Rb4KF5 (I4/m), (110) surface, 12.4 Å film
functional: HSE06
calculated band gap: 6.29 eV

Ir₃RhIn₄ (I4/mmm), neutral Ir vacancy (VIr) (14-fold site), simulation box of 32 atoms
functional: r2SCAN+SOC
DOS near EF (about ±0.4 eV): 0.439 states/eV per atom

CsRbTe (P4/nmm), neutral Rb-on-Cs antisite (RbCs), pure-element reservoirs, 24-atom supercell
functional: LDA
remark: doubtful: it includes the strain energy of another functional's geometry
defect formation enthalpy ΔHf: 0.17 eV

LaFeO₃ (Pnma), S substitutional on O (SO) (5-fold site), site fraction 1/24
functional: HSE06
remark: doubtful
total spin magnetic moment of the cell: 32 μ_B